| Compound | Space group | System | Theory | Principal ¹³C hyperfine value (smallest in size) [MHz] | Principal ¹³C hyperfine value (middle in size) [MHz] | Principal ¹³C hyperfine value (largest in size) [MHz] | Core-polarization part of the isotropic ¹³C hyperfine coupling [MHz] |
|---|---|---|---|---|---|---|---|
| carbon | Fd-3m, cubic | (Sn_{C} + N_{C}) complex, charge 0, spin 1/2, about Cs symmetry, nucleus: C with 3 C at 1.49 to 1.50 Å, with the most spin | HSE06 | 108 | 109 | 308 | -79.5 |